DFT results

We ran PBEsol on a (111) slab of Y6Al2C (Fm-3m) (5.5 Å thick film) and found that its N(E) within ~0.2 eV of E_F is 1.315 states/eV per atom. We ran PBEsol on a (0001) slab of Mg2RuIn (P6_3/mmc) (8.3 Å thick film) and found that its N(E) within ~0.2 eV of E_F is 0.596 states/eV per atom. We ran vdW-DF-cx on the (100) surface of FePtNi (C2) (8.5 Å film) and found that its N(E) within ~0.2 eV of E_F is 0.984 states/eV per atom, its spin polarization near E_F is -64.91 % and its largest single-site spin moment (m_max) is 3.097 μB. When a (110) slab of MgScNi (P4/mmm) (9.0 Å thick film) is calculated with TASK, the N(E) within ~0.2 eV of E_F is 0.569 states/eV per atom. When a (10-10) slab of WCoGe (P-62m) (15.6 Å thick film) is calculated with PBEsol, the N(E) within ~0.2 eV of E_F is 1.058 states/eV per atom, the spin polarization near E_F is -19.70 % and the largest single-site spin moment (m_max) is 0.930 μB. When a (110) slab of RhPdZnAl (P4mm) (6.4 Å thick film) is calculated with r2SCAN, the N(E) within ~0.2 eV of E_F is 0.358 states/eV per atom. When a (100) slab of RuNiGeSi (P2_1) (9.3 Å thick film) is calculated with PBEsol, the N(E) within ~0.2 eV of E_F is 0.601 states/eV per atom. When Sc5RhGa4 (P4/mmm) is calculated with r2SCAN+SOC (remark: doubtful), the N(E) within ~0.2 eV of E_F is 0.415 states/eV per atom. When a slab cut parallel to the (0001) plane of Ti4In3 (~12 Å thick ({0001} of the parent hexagonal lattice), outermost In replaced by Zn) is calculated with r2SCAN, the N(E) within ~0.2 eV of E_F is 0.972 states/eV per atom. We ran r2SCAN on a (110) film of La3Zn2Al (about 13 Å thick, with In for the outermost Al) and found that its N(E) within ~0.2 eV of E_F is 0.782 states/eV per atom. We ran PBEsol on a (100) slab of TaVMo (P4/nmm) (7.8 Å thick film) and found that its N(E) within ~0.2 eV of E_F is 0.909 states/eV per atom. When a (010) slab of AuNi3Sn3 (Cm) (8.0 Å thick film) is calculated with r2SCAN+rVV10, the N(E) within ~0.2 eV of E_F is 0.603 states/eV per atom.